the reaction RhHCl2* → RhCl2* + H* on Al/Rh-terminated RhAl(110) / optB88-vdW//rev-vdW-DF2 (remark: this method puts whole depositions too far uphill) / ΔEr (each adsorbed species calculated separately): -0.29 eV
a-Si3N4 surface bearing 4.3 NH2 groups and 4.3 NH groups per nm², reaction Mo(CO)6 → MoC6O6(NH2)* (in which the surface's Si-N bond parts, with what it took from the surface in brackets) at a full inhibitor layer of HCOOH (bound by HCOOH + NH2* → CHO2* + NH3; 4.3 per nm²), less one molecule per cell,, 1.16 nm² cell / rev-vdW-DF2//r2SCAN+rVV10 (remark: not checked against measurements; its edge-sharing tetrahedra may be unusually reactive; one patch of a glass that a learned potential made; the slab has a lower form) / reaction energy to the adsorbed products, relative to the separated reactants: -0.61 eV
AlH2(N(CH3)3)(ads) → AlH(N(CH3)3)(ads) + H(ads) on Al3Ti(110) (Al-terminated) / RPBE//rev-vdW-DF2 (remark: this method puts whole depositions too far uphill) / ΔEr (each adsorbed species calculated separately): 0.23 eV
hydrogenated amorphous silicon carbide (SiC:H) with 42% H (modelled as Si40C44H60), reaction Si-H + NH3 → Si-NH2 + H2 of one molecule with one Si-H bond, at one 1.49 Å bond picked as typical, with the attacked Si bonded to 1 H, 2 C and 1 Si, and the leaving H to 1 Si / r2SCAN on r2SCAN+rVV10 geometries (remark: the same calculation in r2SCAN+rVV10 missed its lab check on reaction energies; the glass is a bond-switching model) / energy change on reaction (starting from the free gas and the empty glass, by-product lost to the gas phase, negative if energetically favoured): -0.05 eV
amorphous MoO3 with 4.1 OH/nm² (model of the native oxide on Mo), reaction O-H* + MoO2Cl2 → O-MoO2Cl* + HCl at a full inhibitor layer of (dimethylamino)trimethylsilane (bound by SiMe3(NMe2) + H* → SiC3H9* + C2H7N; 2.7 per nm²), less one molecule per cell,, 1.46 nm² cell / optB88-vdW//r2SCAN+rVV10 (remark: not checked against measurements; a structure isn't fully relaxed; one patch of a glass that a learned potential made) / ΔEr for non-interacting reactants going to non-interacting products: 0.05 eV
amorphous SiO2 with 4.1×10¹⁴ OH/cm², reaction [CHO2]* + Ru(EtCp)2 → EtCp* + [CHO2]Ru(EtCp) (Ru(EtCp)2 = bis(ethylcyclopentadienyl)ruthenium) at a full inhibitor layer of HCOOH (bound by HCOOH + OH* → CHO2* + H2O; 4.1 per nm²), 1.45 nm² cell / ωB97M-V//r2SCAN+rVV10 (remark: not checked against measurements; one patch of a glass that a learned potential made; the slab has a lower form) / reaction energy to the adsorbed products, relative to the separated reactants: 1.60 eV / ΔEr for non-interacting reactants going to non-interacting products: 2.62 eV
OSiO(ads) → SiO(ads) + O(ads) on Si-terminated IrSi(011) (axes b < a < c) / optB88-vdW//rev-vdW-DF2 (remark: not checked against measurements) / ΔEr (each adsorbed species calculated separately): 1.23 eV
reaction Pt(CH3)3(Cp)* + H* → Pt(CH3)3* + CpH* on Si-terminated PtSi(011) (axes b < a < c) / RPBE//rev-vdW-DF2 (remark: this method puts whole depositions too far uphill) / ΔEr (each adsorbed species calculated separately): -1.82 eV